Computed values

At the r2SCAN+rVV10 level, the etch step *Ru + *Cl → RuCl(g) (the Ru is an adatom, and takes Cl from the terrace) on RuAl(110) surface carrying 1.0 Cl atoms per nm² on its terrace (cell area 1.00 nm²) (remark: r2SCAN+rVV10's magnetism here may be an artefact; the open-shell product is less sure) shows a ZPVE correction to the reaction energy to the isolated products of -0.04 eV.
According to r2SCAN on r2SCAN+rVV10 geometries, a C atom (in CO; bonded to O, and to Ir of the surface; one of 2 alike) of reacted dicobalt hexacarbonyl tert-butylacetylene (split into C10H9Co2O4 (on Ir), 2 × CO (on Ir) and H (on Ir)) on Ir(111) (clean surface) (surface concentration Γ = 0.63 nm⁻²) (remark: other products may be lower) has a ground-state QTAIM charge of C of 0.96 e, a Bader atomic charge q(C) in the core-hole final state, hole charge counted of 0.25 e and a core-hole-induced increase in the adsorbate's Bader electron count (overestimates CT) of 1.13.
At the r2SCAN+rVV10 level, the etch step (*Ge)GeH2F + H(g) → *Ge• + GeH3F(g) (H• breaking the last Ge-Ge back bond) on Ge(111), with one H on each top Ge atom (1.25 nm² cell) (remark: this method missed its lab check on barriers; semilocal DFT tends to lower or remove radicals' barriers) shows an activation energy from the adsorbed state of 0.04 eV, an ETS − E_separated reactants of 0.00 eV, a reverse activation energy from the adsorbed products of 1.25 eV and an overall activation barrier including product desorption (maximum energy increase from any state to a subsequent one) of 0.24 eV.
At the r2SCAN ΔSCF on HSE06 geometries level, a Si atom (bonded to 4 O at 1.61 to 1.65 Å; 2.6 Å from the defect's centre; 1.2 Å into the amorphous SiO2 from the interface) at an O vacancy (charge +2; 0.6 Å into the amorphous SiO2 from the interface) in a stack of amorphous SiO₂ with a monoclinic HfO₂(001) overlayer (remark: atoms' shifts narrowly missed their lab check; one small model of the interface; the frozen core made Si's shifts 12% too large in test molecules) shows a Si 2p binding energy shift relative to the average inside the defect-free amorphous SiO₂ of 0.32 eV.
At the DD-RSH-CAM level, the point defect Arᵢ in zinc orthostannate (space group P4₁22, tetragonal) (remark: the carriers may be the host's own; a lower state may be missing; the guest may have taken a host atom's site; a further charge may be stable; this method missed its lab check) shows a maximum stable charge state of 2 e.
According to harmonic transition-state theory on rev-vdW-DF2, the reaction Sc(N(CH3)2)3* → Sc(N(CH3)2)2* + N(CH3)2* on Al/Sc-terminated Al3Sc(111) precovered with 3.4 N(CH3)2 per nm² (A = 2.03 nm²) (remark: this method missed its lab check on clean surfaces' barriers; the layer rearranges into a higher form than its reference, and a lower one may exist; an adsorbed state may be short-lived; may be too fast, as any rise to the separated fragments isn't counted) has a log10 of the rate constant of the forward reaction in s⁻¹ at 200 °C of 1.8, a log10 of the rate constant of the forward reaction in s⁻¹ at 300 °C of 3.7 and a log10 of the rate constant of the forward reaction in s⁻¹ at 400 °C of 5.1.
At the DFT (r2SCAN) level, an O atom (bonded to 3 In; to 3 In and 1 Ga without the defect; 3.65 Å from the defect) at an O vacancy holding one H (charge -1; as H on metal; the missing O was bonded to 3 In and 1 Ga; nearest metals Ga at 1.7 Å, In at 2.0 Å, In at 2.4 Å, In at 2.7 Å and In at 2.9 Å) in a-InGaO (In:Ga = 1:1) (remark: not checked against measurements; a learned potential made the glass; the structure isn't a minimum in HSE06; it may ionize in a larger cell; metals trap two of the electrons, and in HSE06 such forms are almost never as stable as charge +1; without the cell's charged background, about 0.2 eV higher per unit of positive charge; with the core hole its sign may differ) shows an initial-state ΔBE(O 1s) vs. the O mean in the defect-free film of 0.14 eV and a defect-induced initial-state shift in the O 1s binding energy of the same atom of -0.01 eV.
At the ωB97M-V//ωB97X-D3(BJ) level, the gas-phase dissociative ionization e⁻ + P(NEtMe)2(OH) → P(NEtMe)2⁺ + OH + 2 e⁻ (remark: not checked against measurements) shows a thermodynamic energy threshold E_thr at 0 K of 9.47 eV.
According to rev-vdW-DF2, Al(CH₂CHCH₂)Cl₂* dissociation to AlCl₂* + CH₂CHCH₂* on Ni₂Al₃(101̄1)-Al (remark: this method missed its lab check) has an intrinsic activation energy of the surface step, from the adsorbed reactant of 0.45 eV and a transition-state energy relative to the gas-phase reactant of -2.34 eV.
At the TASK on r2SCAN geometries level, cubic SrTiO3 (Pm-3m) with Y on 6.25% of the Sr sites (1.0×10²¹ cm⁻³) (periodic array of neutral dopants, at the undoped r2SCAN lattice, no spin-orbit coupling) (remark: not checked against measurements; forms that distort the whole host were lower) shows a Fermi energy above the conduction band edge for jellium doping of the pure host to the same electron density of 0.140 eV.
At the ωB97X-D3(BJ) level, the transition state of the gas-phase protolysis Co(EtCp)2 + N2H4 → Co(NH2NH)(EtCp) + EtCpH (doublet path; EtCpH: 1-ethylcyclopentadiene) shows a magnitude of the imaginary vibrational frequency of 551 cm^-1, a sum of Hirshfeld atomic charges Σq over the fragment from reactant 1 of 0.07 e and a net spin population on the first reactant fragment of 1.03.
At the HSE06-D3(BJ)//r2SCAN+rVV10 level, the reaction Mg(C5H5)2(g) + H* → MgC5H5* + C5H6(g) (exchange with a surface group; the molecule's C atom bonds to the surface group's H atom, and the rest of the molecule stays on the surface) at a surface N atom on H-covered InN(000-1) (H on three top atoms in four, 1.30 nm² cell) (remark: not checked against measurements) shows a precursor-state adsorption energy before reaction (negative = bound) of -1.38 eV, a reaction energy ΔE, separated reactants → separated products of 0.04 eV, a ΔE_rxn from the separated reactants to the adsorbed products, prior to desorption of 0.04 eV and a product desorption energy of 0.00 eV.
According to HISS, the C_Si–V_O center in alpha-quartz silica (space group P3₂21, trigonal) (N↑ − N↓ equivalent to 0 μB at q = 0 and 1 μB at q = -1, higher-lying local minimum at q = 0) (remark: it has rearranged away from the named sites; such barriers missed their lab check, and real ones can be far lower) has an Eb,n (classical, CC diagram, q = 0 before capture) of 0.30 eV and an electron capture barrier from Marcus theory (initial charge state 0) of 0.30 eV.
At the DFT (r2SCAN) level, the point defect Ba_C in 4H-silicon carbide (space group P6₃mc, hexagonal) (4H phase, h site of the C sublattice, +2 charge state, spin moment 2 μB) shows a Ba–Si interatomic distance (4 closest Si neighbours) of 2.75 Å and a spring constant along the Ba–Si axis for each of the 4 nearest Si atoms of 7.0 eV/Å².
At the rev-vdW-DF2//r2SCAN+rVV10 level, the fluorinated monoclinic ZrO₂(001) surface bearing 7.5 bridging F/nm², after 5.6 O/nm² were each substituted by 2 F (cell area 1.07 nm²) shows a shift of the vacuum level from the unmodified surface, relative to the potential deep in the slab of 1.13 eV.
At the r2SCAN+rVV10 level, a single copper atom supported on bare m-WO₃(001) (no reaction with the surface) (remark: this method missed its lab check) shows an E_bind vs. free atom (> 0 if bound) of 3.50 eV.
According to RPBE//r2SCAN+rVV10, the reaction Co(HCOO)* + HCOOH(g) → Co(HCOO)2* + 0.5 H2(g) at the added Co atom (originally bonded to 3 Co) on adatom-bearing Co(0001) (cell area 1.31 nm²) (remark: not checked against measurements; a state may be metastable) has a reaction energy of the ligand's uptake of -0.14 eV.
At the r2SCAN+rVV10 level, the band of the antisymmetric N-C stretch of CH3 bonded to N (3 modes per cell) at the reacting site after the step Si-H* + Hf(NMe2)4 → Si-Hf(NMe2)3* + HNMe2 on hydrogen-covered (100) face of Si₀.₅Ge₀.₅ (2×1 phase, one H bound to each dimer atom) (simulation cell of 1.2 nm²) (remark: one random arrangement of the alloy; the product may have lower forms) shows an average length of the bonds undergoing the stretching vibration of 1.447 Å and a Cartesian IFC between the bonded atoms in the bond direction of 20.6 eV/Å².
At the r2SCAN+rVV10 with HSE06 band edges level, the point defect Ptᵢ in cristobalite-like germanium diselenide (space group I4̄2d, tetragonal) (remark: a lower state may be missing; a further charge may be stable) shows a maximum stable charge state of 2 e and a lowest thermodynamically stable charge state of -2 e.
At the DFT-PBEsol level, the band of the antisymmetric Si-C stretch of CH3 bonded to Si (mixed with the rock of CH3 bonded to Si; 2 modes per cell) at the reacting site after the step O-H* + SiMe3(NMe2) → O-SiMe3* + HNMe2 on hydroxylated bixbyite Y₂O₃(111) surface with 3.1 bridging OH/nm² (simulation cell of 1.9 nm²) (remark: not checked against measurements; the product may have lower forms) shows an IR intensity per cell with the field normal to the surface of 0.2 km/mol.
According to r2SCAN+rVV10//rev-vdW-DF2, the reaction Pt(Cp)* + O* → Pt* + cyclo[CH(O)CHCHCHCH]* on Pt(111) (remark: this method puts whole depositions too far uphill) has a reaction energy for separately adsorbed reactants and products of 0.17 eV.
At the DFT (r2SCAN) level, N on O's site next to interstitial H in bixbyite In2O3 (space group Ia-3) (net spin 1 μB at charge +1 and 0 μB at charge 0, in a metastable form at charge 0) (remark: one charge is never the lowest (negative U); such values missed their lab check) shows an E_rel (q = +1, from the q = 0 geometry) of 0.76 eV, a Huang–Rhys factor S for relaxation in charge state +1 from the geometry of charge state 0 of 23, an effective phonon energy ħΩ in charge state +1, along the +1/0 configuration coordinate of 28 meV, an E_rel (q = 0, from the q = +1 geometry) of 0.94 eV, a Huang–Rhys factor S for relaxation in charge state 0 from the geometry of charge state +1 of 24 and an effective phonon energy ħΩ in charge state 0, along the +1/0 configuration coordinate of 35 meV.
At the transition-state theory on HSE06-D3(BJ)//r2SCAN+rVV10 level, the reaction N-H* + SiH2Me2 → N-SiHMe2* + H2 (first ligand exchange) on (0001)-oriented beta-Si₃N₄ with surface concentrations of 6.0 NH₂/nm2 and 6.0 NH/nm2 (simulation cell of area 1.50 nm²) (remark: r2SCAN+rVV10 missed its lab check on barriers) shows a lg(k/s⁻¹) for passage over the barrier from the adsorbed state at 300 °C of 0.0 and a lg(k/s⁻¹) for passage over the barrier from the adsorbed state at 400 °C of 1.8.
According to LDA on r2SCAN+rVV10 geometries, a t-phase (P42/nmc) HfO₂(100) capacitor with shorted top and bottom Ru(0001) electrodes (8 cation planes thick, clamped to the polar phase's lattice, pseudocubic indices, fourfold axis in the plane along the polar phase's long axis, hcp Ru strained to fit the film, abrupt single-domain model) (remark: not checked against measurements; the electrode is strained by up to 6.4%; the film's middle turned polar) has a relative energy E_rel (reference: same electrode/film/electrode stack with a polar film) of 65 meV per formula unit.